Simulation summary

Task: estimate the HSE06 hybrid DFT result for the (010) surface of Cu2CdGeSeS3 (Cm) (ending in half a plane of CuS over CdGeSeS, from the bulk band edges).
Answer: E$_{vac}$ − E$_{CBM}$ 4.82 eV

Task: estimate the r2SCAN meta-GGA result for stannite-type Cu2CoSiS4 (101) (terminated by half a layer of Co over S, from the bulk band edges).
Answer: E$_{vac}$ − E$_{CBM}$ 5.16 eV

Task: estimate the HSE06 hybrid DFT result for the (10-10) facet of BaCaAs$_{2}$ (#187) (terminated by Ca over 2 As, from the bulk band edges).
Answer: E$_{vac}$ − E$_{CBM}$ 2.06 eV

Q: What does r2SCAN meta-GGA give for the (1 1 1) facet of CaTiF$_{6}$ (calcium hexafluorotitanate) (#225) (terminated by half a plane of Ca over 3 F, from the bulk band edges)?
A: The E$_{vac}$ − E$_{CBM}$ is 5.20 eV.

Q: What does HSE06 hybrid DFT give for the (0 0 1) facet of K$_{2}$S$_{2}$O$_{8}$ (KPS) (#2) (terminated by O over O and K, from the bulk band edges)?
A: The E$_{vac}$ − E$_{CBM}$ is 1.86 eV.

Q: What does r2SCAN meta-GGA give for the (1 0 0) facet of tarapacaite (potassium chromate(VI)) (terminated by K over 3 O, Cr and KO, from the bulk band edges)?
A: The E$_{vac}$ − E$_{CBM}$ is 3.27 eV.

Q: What does r2SCAN+U give for the (1 0 3) facet of Mg$_{2}$NiO$_{3}$ (#71) (terminated by Mg$_{2}$NiO$_{3}$ over Mg$_{2}$NiO$_{3}$, from the bulk band edges)?
A: The E$_{vac}$ − E$_{CBM}$ is 1.00 eV.

Task: estimate the r2SCAN meta-GGA result for the (110) surface of MgIn2S4 (Fd-3m) (ending in half a plane of S over half a plane of In, half a plane of S and MgInS2, from the bulk band edges).
Answer: E$_{vac}$ − E$_{CBM}$ 4.67 eV

Q: What does HSE06 hybrid DFT give for the (01-12) facet of Ba$_{3}$AgUS$_{6}$ (#167) (terminated by half a plane of BaAg over S, from the bulk band edges)?
A: The E$_{vac}$ − E$_{CBM}$ is 1.84 eV.

Q: What does r2SCAN+rVV10 give for the (1 1 1) facet of Y$_{2}$MnSe$_{4}$ (#227) (terminated by half a plane of Y over Mn, from the bulk band edges)?
A: The E$_{vac}$ − E$_{CBM}$ is 3.51 eV.

Q: What does r2SCAN meta-GGA give for the (0 0 1) facet of PrY$_{3}$S$_{6}$ (#11) (terminated by S over YS, from the bulk band edges) (remark: 4f levels left out)?
A: The E$_{vac}$ − E$_{CBM}$ is 3.83 eV.

Q: What does HSE06 hybrid DFT give for the (001) surface of CaYCuTe3 (P21/m) (ending in 2 Te over Y, from the bulk band edges)?
A: The E$_{vac}$ − E$_{CBM}$ is 4.04 eV.

Q: What does HSE06 hybrid DFT give for the (0 0 1) facet of AgCr$_{5}$S$_{8}$ (#11) (terminated by Ag over 2 S, from the bulk band edges)?
A: The E$_{vac}$ − E$_{CBM}$ is 3.67 eV.

Task: estimate the r2SCAN meta-GGA result for a (110)-oriented Hf2SrBaO6 surface (I-42m, No. 121) (terminated by BaSrO2 over O, from the bulk band edges).
Answer: E$_{vac}$ − E$_{CBM}$ -0.33 eV

Task: estimate the r2SCAN meta-GGA result for the (21-30) facet of h-yttrium indium oxide (terminated by In$_{0.5}$O (out of YInO$_{3}$) over half a plane of O, YIn$_{0.5}$O (out of YInO), half a plane of O and YInO$_{3}$, from the bulk band edges).
Answer: E$_{vac}$ − E$_{CBM}$ 3.29 eV

Q: What does HSE06 hybrid DFT give for the (1 0 0) facet of LiSrBS$_{3}$ (#62) (terminated by half a plane of Li over S, from the bulk band edges)?
A: The E$_{vac}$ − E$_{CBM}$ is 2.45 eV.

Task: estimate the r2SCAN+rVV10 result for the (10-10) facet of Sr$_{3}$Te$_{2}$Se (#164) (terminated by half a plane of SrSe over SrTe, from the bulk band edges).
Answer: E$_{vac}$ − E$_{CBM}$ 2.47 eV

Task: estimate the HSE06 hybrid DFT result for the (100) surface of MgCdTe2 (P-4m2) (ending in half a plane of CdTe over MgTe, from the bulk band edges).
Answer: E$_{vac}$ − E$_{CBM}$ 3.79 eV

Q: What does r2SCAN meta-GGA give for the (02-27) facet of Ba$_{3}$Sc$_{4}$O$_{9}$ (#166) (terminated by Ba (out of Ba$_{3}$Sc$_{4}$O$_{9}$) over Ba$_{2}$Sc$_{4}$O$_{9}$ (out of Ba$_{3}$Sc$_{4}$O$_{9}$) and Ba$_{3}$Sc$_{4}$O$_{9}$, from the bulk band edges)?
A: The E$_{vac}$ − E$_{CBM}$ is -0.24 eV.

Task: estimate the r2SCAN+rVV10 result for the (0 1 0) facet of P$_{2}$S$_{7}$ (#14) (terminated by S over S, S, S and S, from the bulk band edges).
Answer: E$_{vac}$ − E$_{CBM}$ 4.15 eV

Q: What does r2SCAN meta-GGA give for the (0 1 0) facet of MgZn$_{2}$O$_{3}$ (#9) (terminated by MgZnO$_{2}$ over MgZnO$_{2}$, from the bulk band edges)?
A: The E$_{vac}$ − E$_{CBM}$ is 3.75 eV.

Q: What does HSE06 hybrid DFT give for the (0 2 1) facet of Ta$_{2}$O$_{5}$ (tantala) (#55) (terminated by O over TaO, from the bulk band edges)?
A: The E$_{vac}$ − E$_{CBM}$ is 5.41 eV.
In experiments on Ta2O5 (phase not stated), the electron affinity is 3.3 eV.

Task: estimate the r2SCAN meta-GGA result for the (3 1 1) facet of yttrium ruthenate pyrochlore (terminated by Y (out of Y$_{3}$Ru) over 1.5 O (out of 2 O), O, 2 O and YRu$_{3}$O$_{2}$, from the bulk band edges).
Answer: E$_{vac}$ − E$_{CBM}$ 3.35 eV

Task: estimate the r2SCAN meta-GGA result for the (1 0 0) facet of SrAl$_{4}$O$_{7}$ (strontium dialuminate) (#31) (terminated by half a plane of SrO over Al, from the bulk band edges).
Answer: E$_{vac}$ − E$_{CBM}$ 1.77 eV

Task: estimate the r2SCAN+rVV10 result for the (011) surface of Er6CoBr10 (P-1) (ending in Br over Br (out of ErBr), Br, Er (out of ErBr), Er and ErBr, from the bulk band edges) (remark: 4f levels left out).
Answer: E$_{vac}$ − E$_{CBM}$ 3.84 eV

Q: What does r2SCAN+U give for the (0001) facet of ilmenite-type cobalt(II) titanate (terminated by Co over 3 O, from the bulk band edges)?
A: The E$_{vac}$ − E$_{CBM}$ is 2.53 eV.

Task: estimate the HSE06 hybrid DFT result for the (0 0 1) facet of AgCuHgSiSe$_{4}$ (#82) (terminated by Ag (out of AgCu) over 2 Se, from the bulk band edges).
Answer: E$_{vac}$ − E$_{CBM}$ 4.44 eV

Task: estimate the r2SCAN+rVV10 result for the (011) surface of Ca2SnSe3 (Immm) (ending in half a plane of Sn over Se, from the bulk band edges).
Answer: E$_{vac}$ − E$_{CBM}$ 3.07 eV

Task: estimate the HSE06 hybrid DFT result for the (010) surface of CdZnTe2 (Cm) (ending in CdZnTe2 over CdZnTe2, from the bulk band edges).
Answer: E$_{vac}$ − E$_{CBM}$ 3.81 eV

Task: estimate the HSE06 hybrid DFT result for the (1 1 0) facet of K$_{2}$NaNiF$_{6}$ (#139) (terminated by NaNiF$_{4}$ over F, from the bulk band edges).
Answer: E$_{vac}$ − E$_{CBM}$ 4.96 eV

Task: estimate the r2SCAN meta-GGA result for the (001) surface of Ba3NF3 (P21/m) (ending in Ba over F, from the bulk band edges).
Answer: E$_{vac}$ − E$_{CBM}$ 0.99 eV

Task: estimate the r2SCAN+U result for the (0 0 1) facet of wolframite-type iron orthoniobate (terminated by 2 O over FeNb, from the bulk band edges).
Answer: E$_{vac}$ − E$_{CBM}$ 4.67 eV